DFT results

With r2SCAN ΔSCF on r2SCAN+rVV10 geometries, we obtain for a surface O atom (bonded to H and 2 Hf, and to Ta of the adsorbate; 0.1 Å above the adsorbate-free surface's top heavy atom) beside the adsorbed product of the step O-H* + Ta(NtBu)(NEt2)3 → O-Ta(NtBu)(NEt2)2* + HNEt2 on monoclinic HfO2(001) hydroxylated to 7.6 bridged OH groups/nm² (coverage 0.95 per nm²) (remark: its lab check passed, but had no case like this; the product may have lower forms) an O 1s binding energy (referenced to the vacuum level of the adsorbate-free surface, calibrated to one measured line) of 537.27 eV, an O 1s core-level shift with respect to the substrate line of 1.97 eV, an initial-state part of BE(O 1s) − BE(substrate O 1s) of 1.13 eV and a final-state contribution to the O 1s core-level shift relative to the substrate peak of 0.84 eV.

With rev-vdW-DF2, we obtain for the dissociation of adsorbed MoO2Br2 into adsorbed MoO2Br and Br on B-precovered Mo(110) (23.2 B atoms per nm²) (1.12 nm² cell) (remark: this method missed its lab check on clean surfaces' barriers; a ligand has nearly left the adsorbed molecule; the saddle has no imaginary mode on a rigid slab) an E_a from the adsorbed reactant of 0.04 eV.